Computed values

Within ωB97M(2)//PBE0-D3(BJ), the gas-phase reaction Se(OEt)2 → Se(OH)(OEt) + C2H4 (remark: not checked against measurements) is found to have a ΔH‡_298K for a single step of 248.0 kJ/mol.
Within CCSD(T)//PBE0-D3(BJ), the gas-phase reaction P(OMe)3 + NH3 → P(NH2)(OMe)2 + MeOH (remark: not checked against measurements; the barrier from the reactants' complex may be much higher) is found to have an enthalpy of activation at 298 K (one step, relative to separated reactants) of 198.7 kJ/mol.
Within PBE0-D3(BJ), the gas-phase reaction BiH2(OEt) → BiH3 + MeCHO (remark: not checked against measurements) is found to have a ΔH‡_298K for a single step of 190.7 kJ/mol and an entropy of activation at 298 K and 1 bar (one step) of 0 J/(mol K).
Within CCSD(T)//ωB97X-D3(BJ), the gas-phase oxidative addition Rh(MeCp) + H2O → RhH(MeCp)(OH) (remark: the same calculation in ωB97M-V missed its lab check on activation energies; its basis overbinds saddles with such heavy atoms, so the barrier is probably too low) is found to have a ΔH‡(298 K) relative to separated reactants on the singlet surface of -2.2 kJ/mol.
Within ωB97M-V//ωB97X-D3(BJ), the gas-phase reaction MoOCl4 + Si(NH2)(OSiH3)3 → MoO(NH2)Cl3 + SiCl(OSiH3)3 (second reactant: a molecular model of an amino group on oxide; surface modeled: silicon oxynitride) (remark: not checked against measurements) is found to have a ΔH‡(298 K) relative to separated reactants on the singlet surface of 10.8 kJ/mol.
Within r2SCAN-D4//PBE0-D3(BJ), the gas-phase reaction BH2(OiPr) → BH2(OH) + propene (remark: not checked against measurements) is found to have a ΔH‡_298K for a single step of 222.3 kJ/mol.
Within r2SCAN-D4//PBE0-D3(BJ), the gas-phase reaction WBr5 + SiH4 → WHBr4 + SiH3Br (remark: not checked against measurements; spin-orbit coupling is treated only roughly) is found to have an enthalpy of activation at 298 K (one step, relative to separated reactants) of 60.7 kJ/mol.
Within PBE0-D3(BJ), the gas-phase reaction CH3C(NH)NH2 → CH3CN + NH3 (remark: the same calculation in ωB97M-V missed its lab check on main-group barriers) is found to have an activation enthalpy ΔH‡ at 298 K, one step of 262.7 kJ/mol and an activation entropy at 298 K and 1 bar (one step) of -7 J/(mol K).
Within ωB97M(2)//PBE0-D3(BJ), the gas-phase reaction InCp + NH3 → In(NH2) + CpH (remark: not checked against measurements; the saddle lies below the separated products; the barrier from the reactants' complex may be much higher) is found to have an enthalpy of activation at 298 K (one step, relative to separated reactants) of 117.9 kJ/mol.
the gas-phase oxidative addition of CH3OH to Mo(CO)5 to form MoH(CH3O)(CO)5 was studied in r2SCAN-D4//ωB97X-D3(BJ) (remark: the same calculation in ωB97M-V missed its lab check on activation energies), where its ΔH‡(298 K) relative to separated reactants on the singlet surface equals 84.8 kJ/mol.
Within r2SCAN-D4//PBE0-D3(BJ), the gas-phase reaction Nb(OEt)5 + HF → NbF(OEt)4 + EtOH (remark: not checked against measurements; the reactants first form a complex; a lower saddle may have been missed; the barrier from the reactants' complex may be much higher) is found to have an enthalpy of activation at 298 K (one step, relative to separated reactants) of -44.5 kJ/mol.
Within CCSD(T)//ωB97X-D3(BJ), the gas-phase reaction H2O + Si(NH2)4 → NH3 + Si(OH)(NH2)3 (second reactant: a molecular model of an amino group; surface modeled: silicon nitride) (remark: not checked against measurements) is found to have a ΔH‡(298 K) relative to separated reactants on the singlet surface of 78.0 kJ/mol.
the gas-phase protolysis CoCp(CO)2 + N2H4 → Co(NH2NH)(CO)2 + CpH was studied in r2SCAN-D4//ωB97X-D3(BJ) (remark: the same calculation in ωB97M-V missed its lab check on activation energies), where its ΔH‡(298 K) relative to separated reactants on the singlet surface equals 128.3 kJ/mol.
Within CCSD(T)//ωB97X-D3(BJ) (ωB97X-V for some structures), the gas-phase silylation reaction MoOCl4 + SiHCl3 → MoO(SiCl3)Cl3 + HCl (remark: not checked against measurements; its basis overbinds saddles with such heavy atoms, so the barrier is probably too low) is found to have a ΔH‡(298 K) relative to separated reactants on the singlet surface of 135.0 kJ/mol.
the gas-phase reaction InH2(NiPr2) → InH3 + iPrN=CMe2 was studied in CCSD(T)//PBE0-D3(BJ) (remark: not checked against measurements), where its ΔH‡_298K for a single step equals 122.3 kJ/mol.
the gas-phase reaction RuO3 → RuO + O2 was studied in r2SCAN-D4//PBE0-D3(BJ) (remark: the same calculation in ωB97M-V missed its lab check on main-group barriers; the saddle lies below the separated products; the program warned about an electronic state; the products need a change of spin), where its activation enthalpy ΔH‡ at 298 K, one step equals 311.6 kJ/mol.